1. indium zinc oxide (amorphous, 2 In per 1 Zn), O atom (neighbours In at 2.13 Å (which has 6 O), In at 2.17 Å (6 O), In at 2.17 Å (5 O); 2.62 Å from the defect) at an O vacancy holding two H (charge 0; as two H on metals; the missing O was bonded to 2 In and 2 Zn; nearest metals Zn at 2.1 Å, In at 2.3 Å, In at 2.5 Å, In at 3.0 Å and Zn at 3.3 Å): HSE06 ΔSCF on r²SCAN geometries (remark: not checked against measurements; a learned potential made the glass; includes a lasting rearrangement of the glass) core-level O 1s binding-energy shift (relative to its element's mean in the defect-free film) -0.87 eV
2. adsorbate-free Cu(100) surface, ordered monolayer of the alkyne C8H6 (R-C≡CH → RCC* + ½ H2, R = phenyl), 4.51 molecules per nm², 2 per cell: BEEF-vdW on rev-vdW-DF2 geometries (remark: this kind of calculation missed its lab check; such changes were mostly too negative) change in work function on coating -1.44 eV
3. B substituting for Si at the Σ9 (221)[1-10] symmetric tilt grain boundary in diamond-cubic Si, charge -1, one solute atom per 1.33 nm²: GGA-PBEsol (remark: not checked against measurements; no finite-size charge correction) segregation energy from a substitutional site in bulk Si (negative if bound) (most stable site) -0.15 eV
4. gallium zinc oxide (amorphous, 1 Ga per 5 Zn), O atom (neighbours Ga at 1.89 Å (which has 4 O), Zn at 1.92 Å (3 O), Zn at 2.15 Å (4 O), Zn at 2.25 Å (5 O)), defect-free, quenched sample 3: LAK ΔSCF on r²SCAN geometries (remark: not checked against measurements; a learned potential made the glass) core-level O 1s binding-energy shift (relative to its element's mean in the defect-free film) 0.59 eV
5. gaseous SnF4(OH2), name: aquatetrafluorotin: CCSD(T)//ωB97X-D3(BJ) (remark: not checked against measurements) vertical ionization energy 14.47 eV, vertical electron affinity 0.73 eV, adiabatic electron affinity (the anion is in loosely held pieces) 2.12 eV, anion vertical detachment energy (the anion is in loosely held pieces) 4.48 eV
6. zincblende Si0.5Ge0.5 in F-43m, S_Si defect, an ordered alloy, charge +1, Td symmetry: r²SCAN (remark: the cell may be too small) mean distance from S to 4 Ge neighbours (for the defect's S, 64-site cell, one k-point) 2.518 Å, net spin moment 1 μB
7. w-aluminium nitride, W_Al defect, charge 0, spin 3/2, about Cs symmetry, nucleus: Al with 4 N at 1.88 to 1.90 Å, 3.2 Å from the atom with the most spin: r²SCAN on HSE06 geometries (remark: the ground state is unsure; the isotropic part lacks core polarization) isotropic ²⁷Al hyperfine coupling a 7.02 MHz, axial ²⁷Al hyperfine coupling b (A∥ = a + 2b) 0.42 MHz
8. hexagonal gallium mononitride, Fe_Ga–Al_Ga, charge 0, spin 5/2, about C1 symmetry, nucleus: Ga with 4 N at 1.94 to 1.95 Å, 3.18 Å from the atom with the most spin, the higher in isotropic coupling's size of 2 such: HSE (remark: the isotropic part lacks core polarization) isotropic ⁶⁹Ga hyperfine coupling a 6.55 MHz, axial ⁶⁹Ga hyperfine coupling b (A∥ = a + 2b) 0.93 MHz
9. orthorhombic iridium monosilicide (IrSi) in Pnma, Sn diffusion via vacancies, on Si's site, paired with a vacancy of Si, axes b < a < c: PBEsol on r²SCAN geometries (remark: not checked against measurements; an upper bound; activation energies built on it missed their lab check) migration barrier (along [010]) 1.57 eV, upper bound on the migration barrier (in all three dimensions) 2.88 eV, top of the highest hop in which the guest moves (above the lowest guest-vacancy pair) 0.92 eV
10. hydroxyl-covered β-Ga2O3(010) slab with 5.8 terminal and 5.8 bridging OH per nm² of surface, Al atom (in AlCl2; bonded to 2 Cl, and to 3 O of the surface) of the adsorbed product of the step O-H* + AlCl3 → O-AlCl2* + HCl, coverage 0.73 per nm²: PBEsol ΔSCF on r²SCAN+rVV10 geometries (remark: not checked against measurements; the product may have lower forms) core-level Al 2p3/2 binding-energy shift (relative to Al bonded to 3 Cl in gaseous AlCl3) -2.87 eV
11. the reaction Hf(CH3O)(MeCp)2N* → Hf(CH3O)(MeCp)2* + N* on Hf/N-terminated HfN(100): harmonic transition-state theory on r²SCAN+rVV10//rev-vdW-DF2 (remark: the same calculation in rev-vdW-DF2 missed its lab check on barriers) log10 of the forward rate constant in s⁻¹ (200 °C) -16.5, log10 of the forward rate constant in s⁻¹ (300 °C) -11.4, log10 of the forward rate constant in s⁻¹ (400 °C) -7.8, log10 of the backward rate constant in s⁻¹ (300 °C, per site at unit coverages) 8.0
12. wurtzite AlN(0001) thin-film capacitor with its top and bottom Pt(111) electrodes shorted together, 8 cation planes thick, fcc Pt strained to fit the film, abrupt single-domain model, with 1/3 H added for each outermost cation at its top interface: PBEsol on r²SCAN+rVV10 geometries (remark: not checked against measurements; an electrode reconstructed) difference between the polarities in the two interfaces' mean electron barrier (polarized up minus down) 0.00 eV, energy difference between the polarities (polarized up minus down) 0.50 J/m²
13. an extra In atom in amorphous Ta3N5, Fermi level at mid-gap: r²SCAN+rVV10 on r²SCAN geometries (remark: not checked against measurements; a learned potential made the glass) most stable charge state 3 e
14. ordered Hf0.5Zr0.5O2 in Pc, Cr_Hf defect, net spin 2 μB at charge 0 and 3 μB at charge -1: r²SCAN (remark: such values missed their lab check) emission width at 0 K (electron capture at charge 0) 0.58 eV
15. additional O atom in a-Mo36Si18N46, in one cell, at the most stable site, with nearby atoms Si 1.62, Si 1.64, N 2.56 Å away, without zero-point energy: r²SCAN (remark: not checked against measurements; a most stable site has a host atom moved to another place, and a lower one may have been missed; a learned potential made the glass) solution energy at the most stable site (per atom, from triplet O2 gas) -3.60 eV
16. Cu diffusion along the (11-22)[1-100] symmetric tilt grain boundary in hcp Ru: GGA-PBEsol (remark: the same calculation in r2SCAN missed its lab check) energy of the substitutional Cu above the most stable state of Cu there 0.00 eV, energy of the pair of substitutional Cu and a vacancy on Ru sites above the most stable state of Cu there 2.35 eV
17. gas-phase formation of CH3Si(CH3)2PH2 and CH4 from Si(CH3)4 and PH3 by protonolysis: PW6B95-D3(BJ)//ωB97X-D3(BJ) (remark: the same calculation in ωB97M-V missed its lab check on activation energies) activation enthalpy at 298 K (from separated reactants, singlet path) 277.3 kJ/mol
18. amorphous In-Zn oxide (In:Zn = 5:1), O atom (bonded to 3 In and 1 Zn at 1.95 to 2.47 Å), defect-free, quenched sample 5: LAK on r²SCAN geometries (remark: such values missed their lab check; a learned potential made the glass; the sign means little, as η is near 1) quadrupole coupling C_Q of ¹⁷O 2.02 MHz
19. hydroxylated monoclinic HfO2(001), with 7.6 bridging OH per nm², reaction O-H* + O-Ta(NMe2)4* → (O)2Ta(NMe2)3* + HNMe2 (later ligand exchange; following O-H* + Ta(NMe2)5 → O-Ta(NMe2)4* + HNMe2; the grafted Ta is bonded to two O and one OH of the surface), 1.06 nm² cell: HSE06-D3(BJ)//r²SCAN+rVV10 (remark: not checked against measurements) reaction energy (to the separated products, at the best site found) -0.76 eV, reaction energy (to the adsorbed products, before desorption) -1.02 eV
20. a-InGaZnO4 (cooling rate 3 K/ps), O atom (bonded to 2 In and 1 Zn; 3.94 Å from the defect) at an O vacancy (charge +2; the missing O was bonded to 3 Ga; nearest metals Ga at 1.6 Å, Ga at 2.1 Å, Ga at 2.7 Å, Ga at 2.7 Å and In at 3.2 Å): LAK on r²SCAN geometries (remark: such values missed their lab check; a learned potential made the glass; includes a lasting rearrangement of the glass) quadrupole coupling C_Q of ¹⁷O 5.79 MHz
21. α-Al2O3 in R-3c, C on Al's site next to a vacancy of O, net spin 1 μB at charge 0 and 2 μB at charge -1: HISS (remark: it has rearranged away from the named sites; one charge is never the lowest (negative U); the same atoms are lower as another defect; one vibration describes it poorly; such values missed their lab check) Huang Rhys factor (charge 0, from the geometry of charge -1) 22, effective phonon energy (charge 0, along the 0/-1 configuration coordinate) 97 meV, Huang Rhys factor (charge -1, from the geometry of charge 0) 68, effective phonon energy (charge -1, along the 0/-1 configuration coordinate) 59 meV
22. wurtzite zinc monoxide in P63mc, substitutional vanadium impurity at the Zn site, in its lowest form at each charge: HSE (remark: not checked against measurements) change in formation energy at a hydrostatic volume change of -1.5% (charge +2, Fermi level at the valence band top) 86 meV, change in formation energy at a hydrostatic volume change of +1.5% (charge +2, Fermi level at the valence band top) -87 meV, change in formation energy at -2% biaxial strain in the (001) plane (charge +2, Fermi level at the valence band top) 188 meV, change in formation energy at +2% biaxial strain in the (001) plane (charge +2, Fermi level at the valence band top) -218 meV, change in formation energy at -1% strain under uniaxial stress along [100] in the most favourable orientation (charge +2, Fermi level at the valence band top) 57 meV, change in formation energy at +1% strain under uniaxial stress along [100] in the most favourable orientation (charge +2, Fermi level at the valence band top) 0 meV
23. reaction HCl* → Cl* + H* on Al/Rh-terminated RhAl(110) precovered with 8.9 O per nm², 1.01 nm² cell: harmonic transition-state theory on RPBE//rev-vdW-DF2 (remark: the surface itself rearranges; the saddle has no imaginary mode on a rigid slab; may include a further rebuilding of the surface) log10 of the backward rate constant in s⁻¹ (300 °C, per site at unit coverages) 2.1
24. RuAl in Pm-3m, randomly placed Pt atoms on Ru sites, 11.8 per 100 lattice sites, or 24% of the Ru sites, atoms at rest, averaged over directions: LDA + Kubo-Greenwood on PBEsol geometries residual resistivity 14.0 μΩ cm, residual resistivity per defect concentration 1.2 μΩ cm per % of sites